tetragonal NaSbSe2 (P4122) / HSE06 with spin-orbit coupling / excess of the least direct gap over the band gap by HSE06 with spin-orbit coupling 0.00 eV / narrowing of HSE06's band gap by spin-orbit coupling 0.05 eV
cotunnite-type lead(II) bromide (Pnma) / HSE06 with spin-orbit coupling / excess of the least direct gap over the band gap by HSE06 with spin-orbit coupling 0.11 eV / narrowing of HSE06's band gap by spin-orbit coupling 0.64 eV
tetragonal PbAl2Te4 (I-4) / HSE06 with spin-orbit coupling / excess of the least direct gap over the band gap by HSE06 with spin-orbit coupling 0.09 eV / narrowing of HSE06's band gap by spin-orbit coupling 0.61 eV
orthorhombic CsSnBr3 (Pnma) / HSE06 with spin-orbit coupling / excess of the least direct gap over the band gap by HSE06 with spin-orbit coupling 0.00 eV / narrowing of HSE06's band gap by spin-orbit coupling 0.32 eV